Compound, Space group, Theory, Total magnetic moment per atom [μ_B/atom]
rhombohedral bismuth telluride Bi4Te5, R3m, r2SCAN+rVV10, 0.00